DFT results

Formula & Symmetry & System & Functional & Remark & Result \\
\hline
gallium zinc oxide (amorphous, 1 Ga per 2 Zn) & - & O atom (bonded to 4 Zn; to 1 Ga and 3 Zn without the defect; 3.96 Å from the defect) at interstitial H (charge -1; as a hydroxyl; nearest metals Ga at 2.3 Å, Ga at 2.5 Å, Ga at 2.5 Å, Zn at 3.0 Å and Zn at 3.5 Å) & HSE06 on r2SCAN geometries & such values missed their lab check; a learned potential made the glass; metals trap two of the electrons, and in HSE06 such forms are almost never as stable as charge +1 & ¹⁷O QCC (C_Q) -0.89 MHz \\
Ta$_2$AlC & No. 194 & Be diffusing by the vacancy mechanism, replacing aluminum, with an aluminum-site vacancy as its partner & PBEsol on r2SCAN geometries & not checked against measurements & binding energy of the solute–vacancy pair (positive values mean binding) -0.06 eV \\
indium zinc oxide (amorphous, 5 In per 1 Zn) & - & O atom (bonded to 3 In; 3.46 Å from the defect) at interstitial H (charge -1; as a hydroxyl; nearest metals Zn at 2.3 Å, Zn at 2.6 Å, In at 2.7 Å, In at 2.7 Å and In at 3.0 Å) & r2SCAN meta-GGA & such values missed their lab check; a learned potential made the glass; it may ionize in a larger cell; metals trap two of the electrons, and in HSE06 such forms are almost never as stable as charge +1; includes a lasting rearrangement of the glass & ¹⁷O QCC (C_Q) 5.53 MHz; EFG asymmetry parameter η 0.28 \\
AlN(0001) under H coverage & - & reaction H* + H* → H2(g) (recombinative desorption) at two neighbouring top atoms (Al-H and Al-H), three in four outer atoms covered by H, A = 1.00 nm² & r2SCAN+rVV10 & this method missed its lab check on barriers; a higher saddle may lie on the way & energy barrier 2.25 eV; reverse barrier, transition-state energy minus that of an intermediate 0.33 eV; overall energy barrier including desorption (largest rise from any state to a subsequent one) 2.64 eV \\
the aqueous cleavage of the Ga-P bond of Ga(OH)2(H2O)-PH2 (a cluster model of GaP) by H3PO4 & - & 4 further explicit waters, etchant at 1 mol/L, a path on which the metal first binds the new group & PBE0-D3(BJ)/SMD//B3LYP-D4 & this method missed its lab check; includes the metal's uptake of water; the metal may hold too few waters & free energy of the pre-reaction complex with respect to the isolated reactants at 25 °C -34.8 kJ/mol; G(TS1) − G(separated reactants) for Ga–O formation at 25 °C -3.0 kJ/mol; relative Gibbs energy of intermediate 1 (bond intact, new group other than H2O on the metal center, 25 °C, separated reactants = 0) -45.8 kJ/mol; TS2 free energy referenced to the free reactants (H-transfer step, T = 25 °C) 16.4 kJ/mol; G(INT2) − G(separated reactants) at 25 °C (bond intact, new non-aqua ligand on the metal) -6.7 kJ/mol; ΔG$_{PC}$ relative to isolated reactants (T = 25 °C) -32.7 kJ/mol \\
amorphous SiO$_2$ surface with Si-CH$_3$ species at an areal density of 4.1 nm⁻² & - & C atom (in C12H28HfO4; bonded to H, O and 2 C; one of 4 alike) of reacted Hf(OiPr)4 (split into C9H21HfO3 (on O) and C3H7O (on Si)), adsorption density 0.34 nm⁻² & HSE06 ΔSCF on r2SCAN+rVV10 geometries & its lab check passed, but had no case like this; one small patch, and a learned potential made the glass; other products may be lower & C 1s BE (vs. E$_{vac}$ of the adsorbate-free surface, one-point calibration to experiment) 291.44 eV \\
indium zinc oxide (amorphous, 2 In per 1 Zn) & - & In atom (neighbours O at 2.05, 2.09, 2.18, 2.29 and 2.34 Å; nearest metal In at 3.20 Å; 2.47 Å from the defect) at an O vacancy (charge +2; the missing O was bonded to 4 In and 1 Zn; nearest metals In at 2.3 Å, In at 2.3 Å, Zn at 2.4 Å, In at 2.4 Å and In at 2.5 Å) & LAK ΔSCF on r2SCAN geometries & not checked against measurements; a learned potential made the glass; without the cell's charged background, about 0.2 eV higher per unit of positive charge & In 3d core-level shift (CLS) from the mean In binding energy in the pristine film 0.76 eV \\
4H-SiC & No. 186 & B-S pair (B$_{\mathrm{Si}}$–S$_{\mathrm{C}}$), lowest-energy configuration for each charge state & HSE06 hybrid DFT & not checked against measurements & relaxation volume in charge state +1 with the Fermi level at the valence band maximum 2.2 Å3; relaxation volume in charge state +1 with the Fermi level at the conduction band minimum 2.6 Å3; slope of defect formation energy vs. (001) biaxial tensile strain, charge state +1, Fermi level at VBM -102 meV/%; rate of change of the formation energy with uniaxial-stress tensile strain along [100], q = +1, Fermi energy at the valence band edge, lowest value over orientations -50 meV/%; max. dE_f/dε over orientations (uniaxial stress ∥ [100], tensile ε > 0, q = +1, E$_F$ = E$_{VBM}$) -20 meV/% \\
Ga$_2$O$_3$ in the amorphous state & - & O atom (neighbours Ga at 1.84 Å (which has 4 O), Ga at 1.91 Å (4 O), Ga at 2.01 Å (3 O); 2.95 Å from the defect) at an O vacancy (charge 0; the missing O was bonded to 3 Ga; nearest metals Ga at 1.4 Å, Ga at 1.5 Å, Ga at 2.3 Å, Ga at 3.3 Å and Ga at 3.3 Å), smeared by 1 eV, energy axis anchored to the peak position measured for ZnO & r2SCAN with a full core hole & not checked against measurements; a learned potential made the glass & O K-edge σ$_{abs}$ at peak 1 of 3 1.30 Mb; O K-edge absorption cross section at the 2nd of 3 peaks 0.72 Mb; oxygen K-edge X-ray absorption cross section at peak 3 of 3 0.66 Mb \\
hydroxylated m-HfO$_2$(001) slab with 7.6 bridge-bonded OH per nm² of surface & - & Hf atom (bonded to 3 N and 2 C, and to 2 O of the surface) of intact adsorbed HfCp(NMe2)3, adsorption density 0.95 nm⁻² & HSE06 ΔSCF on r2SCAN+rVV10 geometries & its lab check passed, but had no case like this; partly dissociated, with a bond stretched by over 18%; its calibration, in a metal, may not carry over; at best metastable, as a reacted form is lower; less sure for a transition metal in a compound & Hf 4f7/2 BE (vs. E$_{vac}$ of the adsorbate-free surface, one-point calibration to experiment) 20.71 eV \\
GaMe3 adsorbed on GaAs(110), with one OH on each top Ga and one H on each top As & - & coverage 0.74 per nm², reacted: split into GaC2H7O (with OH from the surface, unbound) and CH3 (on Ga), 1 Ga-C bond opened & RPBE-D3//r2SCAN+rVV10 & not checked against measurements; the surface is metastable, as it has a lower form; other products may be lower & reactive chemisorption energy, gas-phase reference (negative = exothermic) -1.37 eV \\
β-ZrF4(100) & - & reaction Zr(N2H4)* + 4 F* → Zr vacancy + ZrF4(N2H4)(g) at a top Zr atom (originally bonded to 6 F), 1.54 nm² cell & RPBE//r2SCAN+rVV10 & not checked against measurements; a state may be metastable & energy required for desorption of the etch product 0.76 eV \\
[V(C$_3$H$_2$O$_4$)(H$_2$O)$_4$]+ in aqueous media & - & octahedral, triplet, ligand bound by 2 carboxyl O; ligand, in any protonation state: malonate & B3LYP-D4/C-PCM with no outer waters & - & maximum harmonic vibrational wavenumber 3810 cm^-1 \\
SiGe (F-43m) with V replacing 3.12% of the Ge atoms (7.3×10²⁰ cm⁻³) & - & long-range-ordered alloy, regularly spaced neutral dopants, constrained to the pristine r2SCAN cell, no SO coupling & HSE06 on r2SCAN geometries & not checked against measurements & average energy of the majority-spin V d states in the valence band relative to the VB edge -1.03 eV; bottom of the majority-spin V d level in the valence band (above the valence band edge) -1.03 eV; vanadium d band top in the valence band, majority spin, above the valence band edge -1.03 eV; occupation of the V d state in the valence band, majority-spin channel 100 %; share on V of the majority-spin V d level in the valence band 34 % \\
TaC & No. 225 & freestanding NW (wire axis ∥ [111], D = 0.61 nm), periodic Ta$_{10}$C$_{10}$ cell of 20 atoms, current parallel to the wire, at 300 K & PBEsol on rescaled r2SCAN geometries & not checked against measurements & Sharvin conductance 1.61 G₀; ballistic conductance normalised to cross-sectional area 0.438 ×10¹⁵ S/m²; Sharvin conductance per unit area relative to the bulk value 0.383; ratio of electrical conductivity to that of the bulk for a common constant relaxation time 0.0759; majority-spin ballistic conductance fraction G$_{maj}$/(G$_{maj}$ + G$_{min}$) 75 % \\
gas-phase protonolysis of CpRu(CO)2Et by HBr, giving Ru(C$_2$H$_5$)Br(CO)$_2$ and CpH & - & - & ωB97M-V//ωB97X-D3(BJ) & this method missed its lab check on activation energies & activation enthalpy at 298 K relative to the separated reactants on the singlet surface 119.8 kJ/mol \\
Ti$_3$SiC$_2$ & No. 194 & In diffusing by the vacancy mechanism, replacing silicon, with a silicon-site vacancy as its partner & optB86b-vdW on r2SCAN geometries & the same calculation in r2SCAN missed its lab check; diffusion in real samples may be far faster & diffusion activation energy at the equilibrium vacancy concentration, bulk Si reference 3.22 eV \\
aqueous conversion of [Mo(C4H4O6)(H2O)3]⁺ (octahedral, quartet, ligand bound by 1 alcohol OH and 2 carboxyl O, protonated at alcohol O and coordinated alcohol O) to [Mo(C4H5O6)(OH)(H2O)4]⁺ (octahedral, quartet, ligand bound by 1 carboxyl O, protonated at alcohol O ×2 and carboxyl O) & - & balanced by liquid water; ligand, in any protonation state: L-tartrate & r2SCAN-D4/SMD//B3LYP-D4 with no outer waters & not checked against measurements & standard free energy change ΔG° at 25 °C 23.6 kJ/mol \\
Hf-for-Si substitution near the HfO$_2$/Si(001) interface & - & 1.3 Å into the Si from interface 2, the lower (001) face of Si against HfO2, at a site bonded to 4 Si & HSE06 hybrid DFT & one site in one model; includes a wider rearrangement of the stack; includes rebonding & configuration coordinate displacement ΔQ for the 0/-2 transition 13.1 amu^½ Å \\
V$_2$N & No. 162 & K substitutional on vanadium (K$_{\mathrm{V}}$) & optB86b-vdW on r2SCAN geometries & not checked against measurements & heat of solution of potassium (references: bulk K and bulk V) 6.85 eV \\
slab model of the tetragonal HfO$_2$ (101) surface (P42/nmc, free-standing, 6 cation layers) & - & indexed on a 3.6 × 3.6 × 5.2 Å cell, with 2 H2O taken up on each face, doped with 1 Si for Hf per 45 Å² cell, dopants in the outermost cation layer at the face with the lower vacuum level before doping & r2SCAN+rVV10 & not checked against measurements; includes the doped film's leaving its phase; sensitive to the arrangement of H; the k-mesh can miss a band edge & IE at the face with the higher vacuum level in the undoped film 6.92 eV; ionization potential, face with the lower vacuum level before doping 5.19 eV; EA on the side with the higher vacuum level before dopant incorporation 3.45 eV; EA of the face with the lower vacuum level before doping 1.72 eV; computed band gap (counting any surface states) 3.48 eV \\
CH$_3$CH$_2$C* → CH$_3$CHC* + H* step on the (001) face of Al/Cu-terminated η2-CuAl, indexed with b < c < a & - & - & r2SCAN+rVV10//rev-vdW-DF2 & not checked against measurements & surface reaction energy ΔE, each adsorbate in its own cell 0.65 eV \\
β-Si$_3$N$_4$(10-10) with surface densities of 4.5 nm⁻² NH$_2$ and 4.5 nm⁻² NH, following replacement of 1.5 nm⁻² NH$_2$ with F & - & surface unit cell of 1.32 nm² & r2SCAN+rVV10 & from a provisional projection & F-Si ICOHP (avg.), added F attached to 1 Si -8.26 eV; ICOBI bond index of the F–Si bonds, averaged over added F with Si coordination number 1 0.60 \\
a-HfO$_2$/a-In$_3$GaZn$_2$O$_8$ stack & - & In atom (bonded to 4 O at 2.17 to 2.31 Å and 1 Zn at 2.65 Å; 1.9 Å from the defect's centre; 1.4 Å into the amorphous In3GaZn2O8 from the interface) at an O vacancy (charge 0; 0.4 Å into the amorphous HfO2 from the interface) in a stack & HSE06 ΔSCF & atoms' shifts narrowly missed their lab check; one small model of the interface & In 3d core-level shift with respect to the mean binding energy in the interior of a-In$_3$GaZn$_2$O$_8$ without the defect -0.73 eV \\